First-principles data

Q: What does LAK on r²SCAN geometries give for a Ga atom (bonded to 5 O at 1.88 to 2.06 Å) in a-GaZnO (Ga:Zn = 5:1) (defect-free, melt-quenched sample 3) (remark: such values missed their lab check; a learned potential made the glass)?
A: The ⁷¹Ga quadrupole coupling constant (C_Q) is 20.5 MHz.

Task: estimate the r2SCAN result for a Ga atom (with a share of the trapped electrons; neighbours O at 1.94, 2.00, 2.05 and 2.10 Å; nearest metal In at 2.64 Å; 1.66 Å from the defect) at an O vacancy with one H 2.9 Å away (charge -1; as H on metal; the missing O was bonded to 1 In, 1 Ga and 2 Zn; the metals nearest to the vacant site are Ga at 1.7 Å, In at 1.9 Å, Zn at 2.2 Å, Zn at 2.3 Å and In at 3.6 Å) in non-crystalline In–Ga–Zn oxide with [In]:[Ga]:[Zn] = 3:2:1 (remark: such values missed their lab check; a learned potential made the glass; it may ionize in a larger cell; metals trap two of the electrons, and in HSE06 such forms are almost never as stable as charge +1).
Answer: ⁷¹Ga quadrupole coupling constant (C_Q) -11.7 MHz and electric field gradient asymmetry parameter 0.41

Q: What does LAK on r²SCAN geometries give for a Ga atom (bonded to 5 O at 1.89 to 2.00 Å) in a-GaZnO (Ga:Zn = 2:1) (defect-free, melt-quenched sample 8) (remark: such values missed their lab check; a learned potential made the glass)?
A: The ⁷¹Ga quadrupole coupling constant (C_Q) is 16.4 MHz.

Task: estimate the r2SCAN result for a Ga atom (bonded to 4 O; 2.60 Å from the defect) at interstitial H (charge -1; as a hydroxyl; nearest metals Ga at 2.4 Å, Ga at 2.5 Å, Ga at 2.6 Å, Ga at 2.6 Å and In at 2.8 Å) in a-InGaO (In:Ga = 1:2) (remark: such values missed their lab check; a learned potential made the glass; metals trap two of the electrons, and in HSE06 such forms are almost never as stable as charge +1; includes a lasting rearrangement of the glass).
Answer: ⁷¹Ga quadrupole coupling constant (C_Q) -23.0 MHz and electric field gradient asymmetry parameter 0.82

Q: What does r2SCAN give for a Ga atom (neighbours O at 1.79, 1.80, 1.88 and 1.90 Å; nearest metal Ga at 3.12 Å; 2.42 Å from the defect) at interstitial H (charge +1; as a hydroxyl; nearest metals Ga at 2.4 Å, Ga at 2.5 Å, Zn at 2.9 Å, In at 3.1 Å and Ga at 3.2 Å) in non-crystalline In–Ga–Zn oxide with [In]:[Ga]:[Zn] = 1:2:1 (remark: such values missed their lab check; a learned potential made the glass)?
A: The ⁷¹Ga quadrupole coupling constant (C_Q) is 14.6 MHz and the electric field gradient asymmetry parameter is 0.84.

Task: estimate the LAK on r²SCAN geometries result for a Ga atom (bonded to 5 O at 1.87 to 1.99 Å) in non-crystalline In–Ga–Zn oxide with [In]:[Ga]:[Zn] = 1:4:1 (defect-free, melt-quenched sample 6) (remark: such values missed their lab check; a learned potential made the glass).
Answer: ⁷¹Ga quadrupole coupling constant (C_Q) -7.6 MHz

Task: estimate the HSE06 on r²SCAN geometries result for a Ga atom (bonded to 4 O; 2.99 Å from the defect) at interstitial H (charge +1; as a hydroxyl; nearest metals Zn at 2.5 Å, Zn at 2.5 Å, Zn at 2.5 Å, Zn at 2.8 Å and Zn at 2.8 Å) in amorphous Ga-Zn oxide (Ga:Zn = 1:2) (remark: such values missed their lab check; a learned potential made the glass).
Answer: ⁷¹Ga quadrupole coupling constant (C_Q) -14.4 MHz

Q: What does HSE06 on r²SCAN geometries give for a Ga atom (bonded to 5 O; 2.37 Å from the defect) at interstitial H (charge -1; as H on metal; nearest metals Zn at 1.7 Å, Zn at 1.9 Å, In at 2.3 Å, Ga at 2.4 Å and Zn at 3.1 Å) in non-crystalline In–Ga–Zn oxide with [In]:[Ga]:[Zn] = 5:1:3 (remark: such values missed their lab check; a learned potential made the glass; usually not the lowest form at this charge)?
A: The ⁷¹Ga quadrupole coupling constant (C_Q) is 21.9 MHz.